First-principles data

Formula	Space group	Case	Functional	Remark	Activation energy of diffusion at a fixed vacancy concentration [eV]
AlIr	Pm-3m	vacancy-mediated migration of lithium, occupying the Ir lattice site, associated with a missing Ir atom	RPBE on r²SCAN geometries	the same calculation in r2SCAN missed its lab check; may not be converged with the cell's size; an upper bound	4.36
HfN	Fm-3m	vacancy-mediated migration of osmium, occupying the Hf lattice site, associated with a missing Hf atom	optB86b-vdW on r²SCAN geometries	the same calculation in r2SCAN missed its lab check	2.60
NiSi	Pnma	Bi migration by the vacancy mechanism, on Si's site, paired with a vacancy of Si, axes b < a < c	RPBE on r²SCAN geometries	the same calculation in r2SCAN missed its lab check	0.69
IrSi	Pnma	vacancy-mediated migration of calcium, substitutional on the Si site, paired with a Si vacancy, b < a < c setting	optB86b-vdW on r²SCAN geometries	the same calculation in r2SCAN missed its lab check; the whole cell distorts, so it may depend on the cell's size; may not be converged with the cell's size; an upper bound	0.44
HfC	Fm-3m	Li migration by the vacancy mechanism, on Hf's site, paired with a vacancy of Hf	optB86b-vdW on r²SCAN geometries	the same calculation in r2SCAN missed its lab check	2.30
RuSi	Pm-3m	vacancy-mediated migration of cobalt, occupying the Si lattice site, associated with a missing Si atom	RPBE on r²SCAN geometries	the same calculation in r2SCAN missed its lab check; a structure wasn't relaxed in its final electronic state; may not be converged with the cell's size	2.75
B<sub>2</sub>Hf	P6/mmm	vacancy-mediated migration of yttrium, occupying the Hf lattice site, associated with a missing Hf atom	optB86b-vdW on r²SCAN geometries	the same calculation in r2SCAN missed its lab check; may not be converged with the cell's size	6.58
Al<sub>3</sub>Nb	I4/mmm	vacancy-mediated migration of tin, occupying the Al lattice site, associated with a missing Al atom	PBEsol on r²SCAN geometries	the same calculation in r2SCAN missed its lab check	0.54